tetragonal AgZn2BO4 [I-42m] by derived from AMSET without the carriers' screening of phonons (r²SCAN's bands fitted to HSE06's, with spin-orbit coupling), and from the phonons' Boltzmann equation (r²SCAN) -> peak figure of merit with electrons at 600 K for the lattice scaled from 300 K 0.0441
orthorhombic Cu2CdSiS4 [Pmn21] by derived from AMSET without the carriers' screening of phonons (r²SCAN's bands fitted to HSE06's, with spin-orbit coupling), and from the phonons' Boltzmann equation (r²SCAN) -> peak figure of merit with electrons at 600 K for the lattice scaled from 300 K 0.139
beta-InSe [P63/mmc] by derived from AMSET without the carriers' screening of phonons (r²SCAN's bands fitted to HSE06's, with spin-orbit coupling), and from the phonons' Boltzmann equation (r²SCAN+rVV10) -> peak figure of merit with electrons at 600 K for the lattice scaled from 300 K 0.083
half-Heusler HfNiSn [F-43m] by derived from AMSET without the carriers' screening of phonons (r²SCAN's bands fitted to HSE06's, with spin-orbit coupling), and from the phonons' Boltzmann equation (r²SCAN) -> peak figure of merit with electrons at 600 K for the lattice scaled from 300 K 0.41